Calculated properties

Compound, Space group, Theory, Compression modulus [GPa]
ordered NbW₀.₅Mo₀.₅, #225, DFT (PBEsol), 242
RuPdSi (ruthenium palladium silicide), #216, DFT (PBEsol), 214